With DFT-PBE, we obtain for Cu₂SiO₃ in #36 an enthalpy of formation of -1.4 eV atom⁻¹.
Calculations on MgCu3S4 in P4mm with DFT (LDA) (remark: doubtful: it includes the strain energy of another functional's geometry) yield an enthalpy of formation of -0.3 eV atom⁻¹.
With DFT-PBE, we obtain for In₄P₂AsSb in #115 an enthalpy of formation of -0.2 eV atom⁻¹.
Calculations on Ti₃VSi₈ in #38 with rSCAN (remark: doubtful: it includes the strain energy of another functional's geometry) yield an enthalpy of formation of -0.5 eV atom⁻¹.
With revTPSS, we obtain for RuPbP₂ in #160 (remark: doubtful: it includes the strain energy of another functional's geometry) an enthalpy of formation of 0.2 eV atom⁻¹.
Calculations on ordered W₀.₃₇₅Mo₀.₆₂₅ in #35 with PET-OMat-S (machine-learned potential) yield an enthalpy of formation of 0.0 eV atom⁻¹.
Calculations on Al₂FeLaO₆ in #123 with DFT-PBE yield an enthalpy of formation of -2.4 eV atom⁻¹.
Calculations on Zn₅HgTe₆ in #6 with PET-OMat-S (machine-learned potential) yield an enthalpy of formation of -0.4 eV atom⁻¹.
With DFT-PBEsol, we obtain for Cd3ZnTe2Se2 in Pm an enthalpy of formation of -0.5 eV atom⁻¹.
Calculations on In₃GaMg₂O₈ in #166 with MACE-MPA-0 (machine-learned potential) yield an enthalpy of formation of -2.1 eV atom⁻¹.
With rev-vdW-DF2, we obtain for SnGe₂Sb₂S₆ in #160 (remark: doubtful: the reference from which the result counts may be unsound) an enthalpy of formation of -0.3 eV atom⁻¹.
Calculations on wurtzite carborundum with SevenNet-l3i5 (machine-learned potential) yield an enthalpy of formation of -0.3 eV atom⁻¹. When SiC (3C, F-43m) is measured, the formation enthalpy is -62.7 kJ/mol (298 K).
Calculations on BaTiO₃ (barium titanium oxide) in #38 with DFT-PBE yield an enthalpy of formation of -3.1 eV atom⁻¹. As measured, BaTiO3 (P4mm) has a formation enthalpy of -1659.8 kJ/mol, or -3.4405 eV/atom (298 K).
With DFT-PBE, we obtain for CoHoBa₂Se₅ in #2 an enthalpy of formation of -1.7 eV atom⁻¹.
With PET-OMat-S (machine-learned potential), we obtain for TiNiSi in F-43m an enthalpy of formation of -0.8 eV atom⁻¹.
Calculations on MoHfS₄ in #187 with r2SCAN+D3(BJ) yield an enthalpy of formation of -1.3 eV atom⁻¹.
Calculations on Ni2AgSn in Fm-3m with DFT-PBEsol yield an enthalpy of formation of -0.1 eV atom⁻¹.
With DFT-r2SCAN, we obtain for Zr₂BaCaO₆ in #123 an enthalpy of formation of -3.5 eV atom⁻¹.
Calculations on CuTe (copper(II) telluride) in #194 with rev-vdW-DF2 yield an enthalpy of formation of 0.0 eV atom⁻¹. As measured, CuTe (Pmmn) has a formation enthalpy of -6 kcal/mol (298 K).
With PBE+D3, we obtain for InAg in #99 (optimized from a Cmm2 structure) (remark: doubtful: it includes the strain energy of another functional's geometry) an enthalpy of formation of 0.0 eV atom⁻¹.
Calculations on SnTi₂CaO₆ in #225 with DFT-PBEsol yield an enthalpy of formation of -2.8 eV atom⁻¹.
With DFT-PBE, we obtain for Co3AlB in Pm-3m (remark: doubtful) an enthalpy of formation of -0.3 eV atom⁻¹.
With DFT-PBE, we obtain for SnIn₂ZnO₆ in #187 an enthalpy of formation of -1.4 eV atom⁻¹.
Calculations on GaSc₂Y₃N₆ in #8 with DFT-PBEsol yield an enthalpy of formation of -1.6 eV atom⁻¹.